Calculated properties

Calculations on V4GaSn (P4/mmm) with r2SCAN yield an avg. Im ε_inter for λ from 800 to 2500 nm of 15.
Calculations on Ti9NbAl2 (P4/mmm) with r2SCAN yield an avg. Im ε_inter for λ from 800 to 2500 nm of 52.
With r2SCAN, we obtain for TiPd14Sn (P4/mmm, No. 123) an avg. Im ε_inter for λ from 800 to 2500 nm of 56.
With r2SCAN, we obtain for Ti2CuSb3 (P-4m2, No. 115) an avg. Im ε_inter for λ from 800 to 2500 nm of 26.
Calculations on Ru2AlP (P4/mmm, No. 123) with r2SCAN yield an avg. Im ε_inter for λ from 800 to 2500 nm of 9.8.
Calculations on Pd3Se2 (R32) with r2SCAN yield an avg. Im ε_inter for λ from 800 to 2500 nm of 39.
With r2SCAN+rVV10, we obtain for La3MgBi5 (P63/mcm) an avg. Im ε_inter for λ from 800 to 2500 nm of 26.
Calculations on Mg8RuSn2 (Immm, No. 71) with r2SCAN yield an avg. Im ε_inter for λ from 800 to 2500 nm of 26.